1. Zn-doped Σ9 (114)[1-10] symmetric tilt grain boundary in bcc W, site of lowest segregation energy, one solute atom per 0.85 nm²: DFT (r2SCAN) solute-to-nearest-W distance for the Zn solute 2.60 Å, Q_Bader(Zn solute) -0.38 e, Voronoi atomic volume of segregated Zn 15.1 Å3